optB86b-vdW gives cubic Pt7Ni (Fm-3m, no. 225) (-1% axial strain in the [111] direction) a magnetic moment per atom of 0.22 μB per atom.